{"compound": "HfO2 in the tetragonal P42/nmc structure with Sc replacing 6.25% of the cations, charge-balanced by vacancies on 1.56% of the O sites", "system": "clamped to the polar phase's (001) plane at -1% biaxial strain, in its own lowest orientation, one quasi-random Hf30Sc2O63 cell", "method": "HSE06 on r²SCAN+rVV10 geometries", "remark": "not checked against measurements", "computed E_gap (counting any defect levels) [eV]": 5.77}
{"compound": "Sc-Nb co-doped m-ZrO2 (P21/c), 6.25 cat% Sc and 6.25 cat% Nb", "system": "stress-free, one quasi-random Zr28Sc2Nb2O64 cell", "method": "hybrid DFT (HSE06)", "remark": "not checked against measurements", "computed E_gap (counting any defect levels) [eV]": 4.66}
{"compound": "perovskite CaTiO3:Sn (4 Sn_Ti per 8 f.u.)", "system": "one quasi-random cell, stress-free, space group P1", "method": "HSE06 on r²SCAN+rVV10 geometries", "remark": "not checked against measurements", "computed E_gap [eV]": 4.74}
{"compound": "monoclinic HfO2, space group P21/c, doped with lead (9.38% of cation sites) and containing 4.69% compensating oxygen vacancies", "system": "stress-free, one quasi-random Hf29Pb3O61 cell", "method": "HSE06 on r²SCAN+rVV10 geometries", "remark": "not checked against measurements", "computed E_gap (counting any defect levels) [eV]": 3.90}
{"compound": "ZrO2 in the tetragonal P42/nmc structure with Sc replacing 6.25% of the cations, charge-balanced by vacancies on 1.56% of the O sites", "system": "clamped to the polar phase's (111) plane at +3% biaxial strain, in its own lowest orientation, one quasi-random Zr30Sc2O63 cell", "method": "HSE06 on r²SCAN+rVV10 geometries", "remark": "not checked against measurements; the tetragonal cell is distorted, and is tetragonal only on average", "computed E_gap (counting any defect levels) [eV]": 5.34}
{"compound": "monoclinic (P21/c) HfO2 with Sr on 3.12% of the cation sites and compensating vacancies on 1.56% of the O sites", "system": "clamped to the polar phase's (111) plane at -2% biaxial strain, in its own lowest orientation, one quasi-random Hf31SrO63 cell", "method": "DFT-PBEsol", "remark": "not checked against measurements; the monoclinic phase is strongly distorted", "computed E_gap (counting any defect levels) [eV]": 3.98}
{"compound": "layered hexagonal (held flat) GaN with compensating vacancies on 2.08% of the cation sites and compensating vacancies on 2.08% of the N sites", "system": "stress-free, Ga47N47 cell", "method": "DFT (r2SCAN)", "remark": "the same calculation in HSE06 missed its lab check", "computed E_gap (counting any defect levels) [eV]": 1.03}
{"compound": "Ba3Ti2O7", "space_group": "No. 42", "method": "DD-PBE0 on r²SCAN+rVV10 geometries", "computed E_gap [eV]": 3.91}
{"compound": "wurtzite Al0.67Sc0.33N with charge-compensating vacancies on 2.08% of cation sites and 2.08% of N sites", "system": "stress-free, one quasi-random Al31Sc16N47 cell", "method": "HSE06 on r²SCAN+rVV10 geometries", "remark": "this method missed its lab check", "computed E_gap (counting any defect levels) [eV]": 2.37}
{"compound": "germanium-doped rocksalt Al0.67Sc0.33N, dopant site fraction 12.5%, compensating cation-vacancy site fraction 4.17%", "system": "stress-free, one quasi-random Al24Sc16Ge6N48 cell", "method": "HSE06 on r²SCAN+rVV10 geometries", "remark": "this method missed its lab check", "computed E_gap (counting any defect levels) [eV]": 2.62}
{"compound": "25 cation% Y-doped layered hexagonal AlN (buckling suppressed, dopants filling complete columns parallel to c)", "system": "stress-free, Al36Y12N48 cell", "method": "DFT (LDA)", "remark": "the same calculation in HSE06 missed its lab check", "computed E_gap (counting any defect levels) [eV]": 1.31}
{"compound": "antimony-doped wurtzite AlN (25% of cation sites)", "system": "stress-free, one quasi-random Al36Sb12N48 cell", "method": "HSE06 on r²SCAN+rVV10 geometries", "remark": "this method missed its lab check", "computed E_gap (counting any defect levels) [eV]": 1.51}
{"compound": "wurtzite AlN co-doped with Be (16.7% of cation sites) and Ge (16.7% of cation sites)", "system": "stress-free, one quasi-random Al32Be8Ge8N48 cell", "method": "hybrid DFT (HSE06)", "remark": "this method missed its lab check", "computed E_gap (counting any defect levels) [eV]": 4.37}
{"compound": "AlN:In (16.7 cat%), layered hexagonal structure with the layers fixed flat", "system": "clamped to the wurtzite phase's (0001) plane at -1% biaxial strain, one quasi-random Al40In8N48 cell", "method": "r²SCAN+rVV10", "remark": "the same calculation in HSE06 missed its lab check", "computed E_gap (counting any defect levels) [eV]": 3.02}
{"compound": "rutile TiO2 codoped with 1 Al_Ti and 1 Ta_Ti per 8 f.u.", "system": "lowest arrangement found, (101) film clamped to the lattice of SnO2, space group P1", "method": "DFT-PBEsol", "remark": "not checked against measurements; for one orientation of the dopants", "computed E_gap [eV]": 2.19}
{"compound": "tetragonal (P42/nmc) Hf0.5Zr0.5O2 with Si on 3.12% of the cation sites and uncompensated vacancies on 1.56% of the O sites", "system": "stress-free, one quasi-random Zr16Hf15SiO63 cell", "method": "hybrid DFT (HSE06)", "remark": "not checked against measurements", "computed E_gap (counting any defect levels) [eV]": 2.20}
{"compound": "scandium-doped wurtzite AlN (8.33% of cation sites)", "system": "stress-free, one quasi-random Al44Sc4N48 cell", "method": "hybrid DFT (HSE06)", "remark": "this method missed its lab check", "computed E_gap (counting any defect levels) [eV]": 5.48}
{"compound": "perovskite SrTiO3 with 1 Zr for Ti in 4 formula units", "system": "(001) film at -3% biaxial strain, space group P4", "method": "HSE06 on r²SCAN+rVV10 geometries", "remark": "not checked against measurements; for one orientation of the dopants", "computed E_gap [eV]": 3.75}
{"compound": "Al-Nb co-doped m-ZrO2 (P21/c), 12.5 cat% Al and 12.5 cat% Nb", "system": "stress-free, one quasi-random Zr24Al4Nb4O64 cell", "method": "HSE06 on r²SCAN+rVV10 geometries", "remark": "not checked against measurements", "computed E_gap (counting any defect levels) [eV]": 4.42}
{"compound": "monoclinic ZrO2 of space group P21/c doped with Al (6.25% of cation sites) and Sc (6.25% of cation sites), compensated by vacancies on 3.12% of O sites", "system": "stress-free, one quasi-random Zr28Al2Sc2O62 cell", "method": "hybrid DFT (HSE06)", "remark": "not checked against measurements", "computed E_gap (counting any defect levels) [eV]": 5.16}
{"compound": "Ge-substituted tetragonal ZrO2 (P42/nmc) with a dopant cation fraction of 12.5% and dopant clustering on neighboring sites", "system": "stress-free, Zr28Ge4O64 cell", "method": "HSE06 on r²SCAN+rVV10 geometries", "remark": "not checked against measurements", "computed E_gap (counting any defect levels) [eV]": 5.35}
{"compound": "180° wall between polar domains on the (21-30) plane of wurtzite BN", "system": "an IDB* with a kink every 2½ cells, whose step moves those kinks, at -4% biaxial strain across the polar axis", "method": "HSE06 on r²SCAN+rVV10 geometries", "remark": "not checked against measurements; small changes of the gap are unreliable", "computed E_gap (of a single domain, on the supercell's k-mesh) [eV]": 6.15, "computed E_gap (with the walls, on the supercell's k-mesh) [eV]": 6.22, "VBM position relative to the single-domain VBM [eV]": -0.02, "conduction band minimum relative to that of a single domain [eV]": 0.05}
{"compound": "Pca2_1 Hf0.5Zr0.5O2:Y with 6.25% Y on the cation sublattice and 1.56% compensating plus 1.56% uncompensated V_O on the O sublattice", "system": "stress-free, one quasi-random Hf15Zr15Y2O62 cell, uniform polarization reversal with oxygen crossing the cation planes, through Pbcm", "method": "HSE06 on r²SCAN+rVV10 geometries", "computed E_gap (at the transition state) [eV]": 1.64}
{"compound": "monoclinic HfO2, space group P21/c, doped with yttrium (12.5% of cation sites) and containing 3.12% compensating oxygen vacancies", "system": "stress-free, one quasi-random Hf28Y4O62 cell", "method": "DFT (LDA)", "remark": "not checked against measurements", "computed E_gap (counting any defect levels) [eV]": 3.65}